Simulation summary

RbLiTa2O6 (rubidium lithium tantalum oxide) (space group P4/mmm, no. 123) was studied in HSE06@PBE, where its calculated min. direct gap equals 4.013 eV.
Within DFT (LDA), intermetallic PtCu3 (space group P4/mmm, no. 123) (using the CoCu3 cell parameters) is found to have an average DOS within approximately ±0.2 eV of the Fermi level of 0.401 states/eV per atom and an average Fermi velocity of 7.363 10⁵ m/s.
PtNi3Si4 (platinum nickel silicide) (space group Pm, no. 6) was studied in DFT-PBE, where its density equals 7.697 g/cm3, its mean nearest-neighbour distance equals 2.321 Å, its length of lattice vector a equals 5.254 Å, its b equals 3.451 Å, its unit cell dimension c equals 5.753 Å and its angle β between the conventional lattice vectors a and c equals 90.23 deg.
Within DFT-r2SCAN, ZrVC2 (space group C2/m) (-1.6% uniaxial strain along [100]) is found to have a length of lattice vector a of 10.25 Å, a b of 3.165 Å, a unit cell dimension c of 5.468 Å, a density of 6.314 g/cm3, a mean nearest-neighbour distance of 2.163 Å and a shortest bond length from C to its first coordination sphere of 2.115 Å.
MgZn2Te3 (magnesium zinc telluride) (space group P3m1, no. 156) (biaxially strained by +1.6% in the (11-20) plane) was studied in DFT-r2SCAN, where its elastic strain energy equals 3.838 meV per atom and its average in-plane stress (σ_xx + σ_yy)/2 (tensile > 0) equals 1.322 GPa.
Within DFT-PBE, TaNb2VN4 (tantalum niobium vanadium nitride) (space group R3m, no. 160) (at p = 1.5 GPa) is found to have a length of lattice vector a of 3.080 Å, a unit cell dimension c of 30.02 Å, a density of 9.572 g/cm3, a mean nearest-neighbour distance of 2.156 Å, a shortest bond length from V to its first coordination sphere of 2.076 Å and a maximum first-shell bond length around vanadium of 2.153 Å.
Within PET-OMAD-S+D3(BJ) (machine-learned potential), AlB3N4 (space group Pmm2) (at 4 GPa) is found to have a V/N of 9.2 Å³/atom.
cubic strontium zirconium oxide was studied in DFT-PBEsol, where its lowest optical-branch frequency at the BZ center (negative for an imaginary mode) equals -79.12 cm⁻¹, its average electronic part of the relative permittivity equals 4.638, its n_avg (long-wavelength limit, mean over directions) equals 2.154 and its linear birefringence (e-ray index minus o-ray index) equals 0.000.
TlSbO2 (space group P4mm) (-0.75% biaxial strain in the (001) plane) was studied in MACE-MPA-0+D3(BJ) (machine-learned potential), where its elastic strain energy equals 0.778 meV per atom and its average in-plane stress (σ_xx + σ_yy)/2 (tensile > 0) equals -0.839 GPa.
CsKMgSe2 (cesium potassium magnesium selenide) (space group P-4m2, no. 115) (at p = 3 GPa) was studied in DFT (LDA), where its V/N equals 29.6 Å³/atom.
Within GFN1-xTB (tight binding), C2Ge4Si5Sn (space group Cm, no. 8) (uniaxial [100] strain of +2.4%) is found to have an average DOS within approximately ±0.4 eV of the Fermi level of 0.101 states/eV per atom, an elastic strain energy of 3.001 meV per atom and a uniaxial stress σ (positive in tension) of 2.097 GPa.
GePb2Se3 (space group P3m1, no. 156) (ordered P3m1 structure with 33% unlike-atom pairs) was studied in PET-MAD-S 1.6 (machine-learned potential), where its maximum zone-centre vibrational frequency of the computational cell equals 186.3 cm⁻¹.
Mg3MnO4 (magnesium manganese oxide) (space group C2/m, no. 12) was studied in rigid-ion Morse (force field), where its compression modulus equals 156 GPa.
Within DFT-PBE, CaBe2CS (space group P3m1) (+2.4% biaxial strain in the (0001) plane) is found to have a perpendicular strain ε_⊥ along the (0001) normal of -0.955 %.
Sr2HfTiO6 (strontium hafnium titanium oxide) (space group Amm2, no. 38) was studied in DFT (LDA), where its formation energy equals -3.67 eV/atom.
Within DFT-PBEsol, Ag5CuSn2 (space group Pm) (+1% uniaxial strain along [001], other dimensions held) is found to have an average DOS within approximately ±0.2 eV of the Fermi level of 0.264 states/eV per atom.